Crystal, Case, Functional, Remark, Segregation energy from a substitutional site in bulk Mo (negative if bound) [eV]
V solute at the Σ11 (332)/[1-10] symmetrical tilt grain boundary of bcc Mo, "substituting on the most open Mo site, one solute atom per 0.93 nm²", DFT (r2SCAN), this method missed its lab check, 0.38